Rb6OCl3 (R-3c) was studied in r²SCAN+rVV10, where its formation energy equals -1.70 eV per atom.

The 197Au Mössbauer resonance in monoclinic AuAg5F4 (Cm) was studied in DFT-r2SCAN, where its quadrupolar splitting for Au equals 2.09 mm/s, its V_zz at the Au nucleus equals 19.2 ×10²¹ V/m² and its Au quadrupolar asymmetry parameter η_Q equals 0.37.

Within r²SCAN shifted to the HSE06 gap, K3EuF7 (Cm) is found to have a direct absorption coefficient at 589 nm of 6.6 per μm.

Within r²SCAN + SOC, tetragonal CoNiCa2N2 (P42/mnm) is found to have a MAE density of 0.13 MJ/m³ and a magnetic anisotropy ΔE of 0.073 meV per magnetic atom.

MnNi2Pd8 (C2/m) was studied in DFT-r2SCAN, where its size of the Ni NMR quadrupolar coupling C_Q equals 10.5 MHz and its highest Ni NQR frequency equals 5.79 MHz.

trigonal HgGeSe (P3m1) was studied in HSE06 + SOC, where its a-axis electrical conductivity per relaxation time σ/τ of the undoped material at room temperature equals 0.051 ×10¹⁸ per Ω m s, its a-axis electrical conductivity per relaxation time σ/τ of the undoped material at 600 K equals 0.92 ×10¹⁸ per Ω m s and its intrinsic c-axis conductivity per unit relaxation time (σ_c/τ) at room temperature equals 0.12 ×10¹⁸ per Ω m s.

Free carriers (electrons) in trigonal AgC2N3 (P3121) was studied in r²SCAN + SOC, where its 300 K Seebeck coefficient when doped to 1e+18 carriers per cubic centimeter equals -517 μV K⁻¹, its 300 K Seebeck coefficient when doped to 1e+19 carriers per cubic centimeter equals -320 μV K⁻¹, its 300 K Seebeck coefficient when doped to 1e+20 carriers per cubic centimeter equals -137 μV K⁻¹ and its 300 K Seebeck coefficient when doped to 1e+21 carriers per cubic centimeter equals -25 μV K⁻¹.

orthorhombic W2MgO6 (Pmn21) was studied in r²SCAN+U, where its one-dimensional r.m.s. amplitude of vibration of magnesium atoms at 0 K equals 0.053 Å, its one-dimensional r.m.s. amplitude of vibration of tungsten atoms at 0 K equals 0.026 Å and its one-dimensional r.m.s. amplitude of vibration of oxygen atoms at 0 K equals 0.055 Å.

Within DFT-r2SCAN, BaMg4AuZn2 (R-3m) is found to have a size of the Au NMR quadrupolar coupling C_Q of 115 MHz and a highest Au NQR frequency of 57.4 MHz.

BSeF (R3m) was studied in r²SCAN+rVV10 and r²SCAN, where its effective mass of the hole polaron equals 0.61 m₀.

tetragonal ordered Mg0.5Cd0.5GeAs2 (I-4) was studied in r²SCAN+rVV10 and r²SCAN, where its effective mass of the hole polaron equals 0.25 m₀.

monoclinic Rb3SrP2O8 (C2/m) was studied in r²SCAN shifted to the HSE06 gap, where its RI at 589 nm equals 1.07.

tetragonal AuNa3O2 (P42/mnm) was studied in r²SCAN + SOC (remark: The holes are so heavy that they may hop rather than move in bands, which the calculation assumes), where its thermopower S (undoped, T = 900 K) equals -1096 μV K⁻¹.

the Sc0.8Ca0.2O1.4–In2AsP interface was studied in DFT-r2SCAN (remark: a learned potential made the glass; this method failed its lab check), where its insulator density equals 3.522 g/cm^3 and its relative permittivity of the insulating film at optical frequencies equals 3.975.

trigonal Mg5SrSb4 (P-3m1) was studied in r²SCAN + SOC (remark: The undoped crystal's own electrons and holes change the coefficient by 10 μV/K or more up to 10¹⁸ per cm³ at 600 K and up to 10¹⁹ at 900 K, and the second set's often at heavier doping and lower temperature too. Those values hang on the gap, and on giving electrons and holes the same relaxation time. r2SCAN usually makes a gap too narrow. HSE06 gives these bands a gap of 0.71 eV), where its thermopower S (undoped, T = 300 K) equals -75 μV K⁻¹.

SrCr2O4 (P21/m) was studied in DFT-r2SCAN, where its antiferromagnetic ordering temperature equals 69 K, its magnetic transition temperature (MFA) equals 167 K, its Curie–Weiss temperature equals -164 K, its bandwidth of spin-wave excitations equals 32 meV, its fastest spin-wave speed equals 7.0 km/s and its spin-wave velocity along the slowest direction equals 1.9 km/s.

Within DFT-r2SCAN, orthorhombic NaO3 (Imm2) is found to have a one-dimensional r.m.s. amplitude of vibration of sodium atoms at 298 K of 0.147 Å and a one-dimensional r.m.s. amplitude of vibration of oxygen atoms at 298 K of 0.158 Å.

rhombohedral Ir3NiY2 (R-3m) was studied in DFT-r2SCAN, where its V_zz at the Ir nucleus equals -23.6 ×10²¹ V/m², its Ir quadrupolar asymmetry parameter η_Q equals 0.59, its size of the Ir NMR quadrupolar coupling C_Q equals 465 MHz and its highest Ir NQR frequency equals 246 MHz.

Within DFT-r2SCAN, orthorhombic AlFeO3 is found to have a magnetic Curie temperature of 330 K.

Free carriers (electrons) in epsilon-Bi2O3 was studied in HSE06 + SOC, where its (S²σ/τ)_max at T = 600 K subject to abs(S) ≥ 100 μV/K equals 13 ×10¹⁰ W/(m K² s).

Within DFT-r2SCAN, Ti2Co3Zn2 (R-3m) is found to have a Curie–Weiss temperature of 90 K.

Within r²SCAN+rVV10 shifted to the HSE06 gap, C30H14F10 (P-1) is found to have a RI at 589 nm of 3.22.

tetragonal PtCoLa2N (P4/mmm) was studied in r²SCAN + SOC, where its orbital moment μ_L of La for b-axis magnetisation equals -0.012 Bohr magnetons and its lanthanum orbital moment m_orb for S ∥ a equals 0.013 Bohr magnetons.

The 197Au Mössbauer spectrum of CaMgAu (P4/nmm) was studied in DFT-r2SCAN, where its quadrupolar splitting for Au equals -0.50 mm/s, its V_zz at the Au nucleus equals -4.75 ×10²¹ V/m² and its Au quadrupolar asymmetry parameter η_Q equals 0.00.